Calculated properties

In5CoGd [P4/mmm] / DFT (r2SCAN) / EFG V_zz (Gd) 0.81 ×10²¹ V/m² / EFG asymmetry parameter η at the Gd site 0.68 / Gd quadrupolar coupling constant C_Q (absolute value) 25.0 MHz / max. NQR freq. (Gd) 13.4 MHz / EFG V_zz (Co) -0.65 ×10²¹ V/m² / EFG asymmetry parameter η at the Co site 0.65
IrGe [Pnma] / DFT (r2SCAN) / EFG V_zz (Ge) -7.15 ×10²¹ V/m² / EFG asymmetry parameter η at the Ge site 0.48 / Ge quadrupolar coupling constant C_Q (absolute value) 33.9 MHz / max. NQR freq. (Ge) 5.54 MHz
AlGaCu2 [Pmmn] / DFT (r2SCAN) / EFG V_zz (Cu) -0.67 ×10²¹ V/m² / EFG asymmetry parameter η at the Cu site 0.40 / Cu quadrupolar coupling constant C_Q (absolute value) 3.56 MHz / max. NQR freq. (Cu) 1.83 MHz / EFG V_zz (Ga) -2.14 ×10²¹ V/m² / EFG asymmetry parameter η at the Ga site 0.84
ScFr3S3 [C2/m] / r2SCAN+rVV10 / EFG V_zz (Sc) 3.51 ×10²¹ V/m² / EFG asymmetry parameter η at the Sc site 0.28 / Sc quadrupolar coupling constant C_Q (absolute value) 18.7 MHz / max. NQR freq. (Sc) 3.97 MHz
YAlSi [I41md] / DFT (r2SCAN) / EFG V_zz (Si) -0.21 ×10²¹ V/m² / EFG asymmetry parameter η at the Si site 0.13
Ce2Tl3LiSe6 [C2/m] / r2SCAN+rVV10 / EFG V_zz (Li) -0.02 ×10²¹ V/m² / EFG asymmetry parameter η at the Li site 0.80 / Li quadrupolar coupling constant C_Q (absolute value) 0.019 MHz / max. NQR freq. (Li) 0.010 MHz
Al8LaSr3 [P3m1] / DFT (r2SCAN) / EFG V_zz (La) 3.23 ×10²¹ V/m² / EFG asymmetry parameter η at the La site 0.00 / La quadrupolar coupling constant C_Q (absolute value) 16.1 MHz / max. NQR freq. (La) 3.45 MHz
SnIn2Rb2O6 [C2/m] / DFT (r2SCAN) / EFG V_zz (Rb) -11.2 ×10²¹ V/m² / EFG asymmetry parameter η at the Rb site 0.07 / Rb quadrupolar coupling constant C_Q (absolute value) 36.3 MHz / max. NQR freq. (Rb) 18.1 MHz / EFG V_zz (In) 7.99 ×10²¹ V/m² / EFG asymmetry parameter η at the In site 0.09
Sn2NiY2 [C2/m] / DFT (r2SCAN) / EFG V_zz (Ni) -2.09 ×10²¹ V/m² / EFG asymmetry parameter η at the Ni site 0.64 / Ni quadrupolar coupling constant C_Q (absolute value) 8.19 MHz / max. NQR freq. (Ni) 4.37 MHz
BaAt2O7H2 [C2/c] / DFT (r2SCAN) / EFG V_zz (H) 3.47 ×10²¹ V/m² / EFG asymmetry parameter η at the H site 0.10 / H quadrupolar coupling constant C_Q (absolute value) 0.240 MHz / max. NQR freq. (H) 0.186 MHz
RhSrO3 [Pnma] / DFT (r2SCAN) / EFG V_zz (Sr) 4.77 ×10²¹ V/m² / EFG asymmetry parameter η at the Sr site 0.85 / Sr quadrupolar coupling constant C_Q (absolute value) 35.2 MHz / max. NQR freq. (Sr) 5.50 MHz / EFG V_zz (Rh) 5.61 ×10²¹ V/m² / EFG asymmetry parameter η at the Rh site 0.31
GaRh2MgSc4 [R-3m] / DFT (r2SCAN) / EFG V_zz (Mg) -0.48 ×10²¹ V/m² / EFG asymmetry parameter η at the Mg site 0.00 / Mg quadrupolar coupling constant C_Q (absolute value) 2.32 MHz / max. NQR freq. (Mg) 0.697 MHz / EFG V_zz (Rh) -1.18 ×10²¹ V/m² / EFG asymmetry parameter η at the Rh site 0.00
GaVMo3S8 [R3m] / DFT (r2SCAN) / EFG V_zz (Ga) -0.41 ×10²¹ V/m² / EFG asymmetry parameter η at the Ga site 0.00 / Ga quadrupolar coupling constant C_Q (absolute value) 1.69 MHz / max. NQR freq. (Ga) 0.843 MHz / EFG V_zz (V) 0.26 ×10²¹ V/m² / EFG asymmetry parameter η at the V site 0.00
C10H16Cl2N2O4 [P2_1/c] / r2SCAN+rVV10 / EFG V_zz (N) 3.11 ×10²¹ V/m² / EFG asymmetry parameter η at the N site 0.87 / N quadrupolar coupling constant C_Q (absolute value) 1.53 MHz / max. NQR freq. (N) 1.49 MHz / EFG V_zz (Cl) 34.4 ×10²¹ V/m² / EFG asymmetry parameter η at the Cl site 0.13
Al2Mg2Y [I4/mmm] / DFT (r2SCAN) / EFG V_zz (Y) 4.35 ×10²¹ V/m² / EFG asymmetry parameter η at the Y site 0.00 / EFG V_zz (Mg) -0.58 ×10²¹ V/m² / EFG asymmetry parameter η at the Mg site 0.00 / Mg quadrupolar coupling constant C_Q (absolute value) 2.80 MHz / max. NQR freq. (Mg) 0.841 MHz
Au3Mn [Pmmn] / DFT (r2SCAN) / EFG V_zz (Mn) 0.76 ×10²¹ V/m² / EFG asymmetry parameter η at the Mn site 0.40 / Mn quadrupolar coupling constant C_Q (absolute value) 6.08 MHz / max. NQR freq. (Mn) 1.77 MHz